Formula  Symmetry  Theory  Magnetic moment [μ_B/atom]
Cu4 Pd10 Ta1  No. 87  DFT-r2SCAN  0.0
Ga1 Mg14 Na1 S16  No. 139  DFT-HSE06  0.0